Simulation summary

r2SCAN, from the optical spectrum predicts that Mg2Au2Sn in P-3m1, #164 has a plasma energy of the free electrons of 5.94 eV.